First-principles data

At the r²SCAN level, ScPd8Al2 (space group Immm) shows an unscreened Drude ħω_p of 4.18 eV, a minimum unscreened plasma energy over polarizations of 3.72 eV, a localised surface plasmon Q factor (−ε1/ε2) for 633 nm light of 0.13, a solar-weighted absorptance of an optically thick sample of 40 %, a light transmittance τv of a 10 nm layer of 23 % and a bandwidth of hyperbolic dispersion of 0.00 eV.
At the r²SCAN level, Cs2Hg3F8 (space group C2/m) shows a hole eff. mass (c direction) of 2.7 m0 and a m*h,b of 16 m0.
According to r²SCAN, CuPuF6 (space group P-1) has an electron density-of-states effective mass of 14 m0, an effective density of states for electrons at T = 300 K of 1.2e+21 cm^-3, an energy difference from the first conduction band to the next with the same spin of 0.10 eV, an absolute energy difference between the majority- and minority-spin conduction band edges of 1.05 eV, an effective mass of holes of 3.7 m0 and a mdh* of 2.9 m0.
At the r²SCAN level, ε-zirconium dihydride shows an unscreened Drude ħω_p of 3.73 eV, a position of the lowest plasmon resonance of 10.88 eV, a localised surface plasmon Q factor (−ε1/ε2) for 633 nm light of 0.03, a solar-weighted absorptance of an optically thick sample of 45 %, a light transmittance τv of a 10 nm layer of 28 % and a bandwidth of hyperbolic dispersion of 0.00 eV.